Simulation summary

crystal & case & theory & remark & quadrupole coupling C_Q of ¹¹⁵In [MHz] \\
\hline
low-density non-crystalline InGaZnO$_4$ (mass density 5.24 g/cm³) & In atom (bonded to 6 O; 2.62 Å from the defect) at interstitial H (charge +1; as a hydroxyl; nearest metals In at 2.6 Å, In at 2.6 Å, In at 2.9 Å, Ga at 3.1 Å and In at 3.1 Å) & LAK on r²SCAN geometries & such values missed their lab check, which had only other elements; a learned potential made the glass & -103 \\